HgPbS2 (P-4m2); LDA; largest normal-mode wavenumber at the simulation cell's Brillouin-zone center 288.1 cm^-1
VInF3 (Pm-3m), -3% biaxial strain in the (111) plane, other dimensions held; r²SCAN; largest normal-mode wavenumber at the simulation cell's Brillouin-zone center 547.7 cm^-1; maximum site-projected spin moment 2.368 μ_B; strain energy per atom 15.16 meV atom⁻¹; mean biaxial stress (tension positive) -5.948 GPa
η-Mn3N2 (I4/mmm), -1.6% uniaxial strain along [001]; PET-OMat-S (machine-learned potential); largest normal-mode wavenumber at the simulation cell's Brillouin-zone center 583.0 cm^-1
RbCdYBr5Cl (P1); r²SCAN; largest normal-mode wavenumber at the simulation cell's Brillouin-zone center 247.8 cm^-1; mixing energy relative to RbCdYBr6 and RbCdYCl6 in the P312 structure -0.814 meV atom⁻¹